{"formula": "P2H", "sg": "#12", "experimental value": "P2H (phase not stated): density 1.83 g/cm³ (292 K)", "xc": "r²SCAN+rVV10", "energy above hull (E_hull) [meV/atom]": 12, "atomization energy per atom [eV/atom]": 3.14, "theoretical density [g/cm3]": 2.07}
{"formula": "Ru2TaSn", "sg": "#139", "xc": "r2SCAN meta-GGA", "real part of the dielectric function at 633 nm": 24, "imaginary relative permittivity (2nk) at 633 nm": 20}